We ran PET-MAD-S 1.6 (machine-learned potential) on a neutral Te-on-Sn antisite in SnSTe [I41md] (24-atom cell, from the pure elements) and found that its defect formation energy is 0.81 eV.
When the point defect S(Te) (site 3 of 3) in Zr5Te6 [P-3m1] (1 of 18 replaced) is calculated with r2SCAN+SOC, the density of states within about 0.4 eV of the Fermi level is 0.548 states/eV per atom.
We ran PET-MAD-S 1.6 (machine-learned potential) on Pd5Pt3Si [Imm2] and found that its elastic Debye temperature is 209.6 K.
When the point defect S(O) (4-fold site) in Ba2CaMoO6 [C2/m] (1 of 18 replaced) is calculated with r2SCAN+D3(BJ)-ATM, the substitution energy is 3.07 eV.
We ran r2SCAN+SOC on a (101)-oriented surface of YScCu [P4/nmm] (thickness t = 11.1 Å) and found that its work function is 2.79 eV.
When Y2Sc6Sb7As [Imm2] is calculated with SevenNet-l3i5 (machine-learned potential), the volume is 26.1 Å³ per atom.
We ran PBEsol on a (10-10)-oriented surface of AuCuSn2 [P-3m1] (thickness t = 11.0 Å) and found that its density of states within about 0.2 eV of the Fermi level is 0.463 states/eV per atom.
We ran PBEsol+DMFT on a neutral Mg vacancy in Mg2CrCo3S8 [R-3m] (28-atom cell) (remark: not the ground state) and found that its largest lasting moment of a d shell in the paramagnet is 3.097 μB and its largest instantaneous moment of a d shell is 3.322 μB.
When CsRbKCdF5 [Imm2] is calculated with SevenNet-l3i5 (machine-learned potential), the shear modulus (Hill average) is 13.29 GPa, the Young's modulus (Hill average) is 34.80 GPa, the highest zone-centre vibration of the computed cell is 394.7 cm⁻¹, the energy of mixing from CsK2CdF5 and CsRb2CdF5 in the Immm structure is 2.295 meV/atom, the Poisson's ratio (Hill average) is 0.309 and the longitudinal speed of sound in a polycrystal is 3.462 km/s.
We ran PBEsol on a neutral C vacancy (site 3 of 3) in Hf7TiC8 [C2/m] (32-atom cell) and found that its density of states within about 0.4 eV of the Fermi level is 0.175 states/eV per atom.
When BaZnAl3 [I-4m2] is calculated with r²SCAN, the volume is 23.1 Å³ per atom.
When CoCu3 [C2/m] is calculated with PBEsol, the Poisson's ratio (Hill average) is 0.328, the longitudinal speed of sound in a polycrystal is 5.436 km/s, the transverse speed of sound in a polycrystal is 2.749 km/s and the elastic Debye temperature is 411.7 K.